Q: What does r²SCAN molecular dynamics give for one impact of a neutral 15 eV He atom on bare W(100) (incident along the normal, on a line that passes 1.63 Å from W at the top and 1.06 Å from W 1.5 Å below the top, slab at 0 K) (remark: not checked against measurements; one trajectory, not a mean)?
A: The substrate broken-bond count (final state) is 0.00.

Task: estimate the r²SCAN molecular dynamics result for one impact of a neutral 6.8 eV Xe atom on bare Pt(111) surface (incident at 45° from the normal, on a line that passes 1.31 Å from Pt at the top and 1.61 Å from Pt at the top, slab at 0 K) (remark: not checked against measurements; one trajectory, not a mean).
Answer: substrate broken-bond count (final state) 0.00

Q: What does r²SCAN molecular dynamics give for one impact of a neutral 42 eV Ar atom on (0001) plane of graphite (incident along the normal, on a line that passes 0.08 Å from C at the top and 1.36 Å from C at the top, slab at 0 K) (remark: not checked against measurements; one trajectory, not a mean)?
A: The substrate broken-bond count (final state) is 0.00.

Q: What does r²SCAN molecular dynamics give for one impact of a neutral 50 eV Ar atom on bare Cu(111) surface (incident along the normal, aimed at a point 0.1 Å from the middle of the widest gap between the top atoms, on a line that passes 1.36 Å from Cu at the top and 1.47 Å from Cu at the top, slab at 0 K) (remark: not checked against measurements; one trajectory, not a mean)?
A: The substrate broken-bond count (final state) is 0.00.